| formula | symmetry | case | theory | remark | result | measured |
|---|---|---|---|---|---|---|
| cubic Fr₂NbBr₆ | Fm-3m, cubic | (110) face, d_slab = 15.2 Å | r²SCAN | - | average distance from each atom to its closest neighbor 2.857 angstrom; extent of the slab's atomic coordinates along the surface normal 15.22 angstrom; min. internuclear distance 2.548 angstrom | - |
| orthorhombic Mg₃ZrPt₂ | Pmc2₁, orthorhombic | neutral magnesium on the platinum site (MgPt) (next to 5 Mg and 4 Zr), relative to the pure elements, supercell of 24 atoms | GGA-PBEsol | - | defect formation energy 2.92 eV | - |
| BaPtIn3 | P4/nmm | (100) surface, 4.8 Å film | GGA-PBEsol | - | workfunction 3.13 eV | - |
| monoclinic Ca₂BiF | P2₁/c, monoclinic | (001) face, d_slab = 6.9 Å | HISS | - | computed minimum direct energy gap 1.671 eV | - |
| tetragonal Cu₂PS₄ | I-42m, tetragonal | antimony atom occupying a phosphorus lattice site (SbP), 1-in-8 replacement | r²SCAN | - | a 5.411 angstrom; unit cell dimension c 9.340 angstrom; avg. dopant–NN distance (4 neighbors) 2.366 angstrom; relative variation of the volume per atom 0.622 % | - |
| orthorhombic CaTi₃Bi₄ | Fmmm, orthorhombic | - | mBEEF | - | average DOS within approximately ±0.4 eV of the Fermi level 0.472 states/eV per atom | - |
| tetragonal CrTi₂Ge₂ | P4/mbm, tetragonal | tungsten atom occupying a titanium lattice site (WTi), 1-in-12 replacement | HSE | - | average DOS within approximately ±0.4 eV of the Fermi level 0.335 states/eV per atom | - |
| tetragonal ordered In₀.₈Ga₀.₂P | I-4, tetragonal | aluminum atom occupying an indium lattice site (AlIn), Al doping level: 25% | PBE0 | - | computed largest spacing between adjacent energy levels near the Fermi level 2.725 eV; computed energy of the lowest unoccupied state relative to the highest occupied state 2.725 eV | undoped In0.8Ga0.2P (alloy, F-43m): band gap 1.54 eV (single crystal, 300 K, direct, absorption) |
| monoclinic AuSn₂ | C2/c, monoclinic | (001) face, d_slab = 4.3 Å | GGA-PBEsol | - | surface energy 0.65 J/m^2 | - |
| tetragonal Mg₅Y | P4/mmm, tetragonal | (101) face, d_slab = 10.0 Å | HSE | doubtful: it includes the strain energy of another functional's geometry | surface energy 0.91 J/m^2 | - |
| trigonal ScGe₂BiSe₅ | P3m1, trigonal | lithium atom occupying a germanium lattice site (LiGe) (site 2 of 2), 1-in-8 replacement | LDA | - | average DOS within approximately ±0.4 eV of the Fermi level 0.175 states/eV per atom | - |
| triclinic Au₆Cu₃Ga₂ | P-1, triclinic | neutral gold on the gallium site (AuGa), periodic cell with 33 atoms | GGA-PBEsol | - | average DOS within approximately ±0.4 eV of the Fermi level 0.294 states/eV per atom | - |